Calculated properties

[r2SCAN meta-GGA] tetragonal YZn12 (I4/mmm), (101) slab, terminated by half a layer of Zn over Zn and 4 Zn and, on the other side, terminated by half a layer of Zn over YZn4: mean E_surf = 1.10 J/m^2, average tensile surface stress (τ11 + τ22)/2 = 0.8 N/m
[r2SCAN meta-GGA] tetragonal Sr2Zn4Ga3Sn (P-4m2), (100) slab, terminated by SrZn2GaSn over SrZn2Ga2 and, on the other side, terminated by SrZn2Ga2 over SrZn2GaSn: mean E_surf = 0.85 J/m^2, average tensile surface stress (τ11 + τ22)/2 = 1.4 N/m
[r2SCAN meta-GGA] cubic Zr6AuBi (Pm-3), (110) slab, terminated by AuBi over 2 Zr and, on the other side, terminated by 2 Zr over 2 Zr and 2 Zr: mean E_surf = 1.69 J/m^2, average tensile surface stress (τ11 + τ22)/2 = 1.5 N/m
[r2SCAN meta-GGA] tetragonal BaPtZnSn2 (P4/nmm), (001) slab, terminated by half a layer of Ba over Pt and, on the other side, terminated by half a layer of Ba over Sn: mean E_surf = 0.94 J/m^2, average tensile surface stress (τ11 + τ22)/2 = 0.4 N/m
[r2SCAN meta-GGA] orthorhombic Mg5CrRh6 (Immm), (101) slab, terminated by 2 Rh over 2 Mg, 2 Rh and MgCr and, on the other side, terminated by 2 Mg over 2 Rh and MgCr: mean E_surf = 1.88 J/m^2, average tensile surface stress (τ11 + τ22)/2 = 1.3 N/m
[r2SCAN meta-GGA] Fe6GeSi (P4/mmm), (101) surface, ending in half a plane of Fe over GeSi, 2 Fe and 2 Fe and, on the other side, ending in half a plane of Fe over 2 Fe, 2 Fe and GeSi: mean E_surf = 2.12 J/m^2, average tensile surface stress (τ11 + τ22)/2 = 2.0 N/m
[r2SCAN meta-GGA] Heusler Ru2MnGa (Fm-3m), (111) surface, ending in half a plane of Ru over Ga and, on the other side, ending in half a plane of Ru over Mn: mean E_surf = 2.79 J/m^2, average tensile surface stress (τ11 + τ22)/2 = 1.6 N/m
[r2SCAN meta-GGA] post-perovskite CaRhO3, (001) slab, terminated by O over Rh and, on the other side, terminated by CaO over O: mean E_surf = 1.57 J/m^2, average tensile surface stress (τ11 + τ22)/2 = -0.3 N/m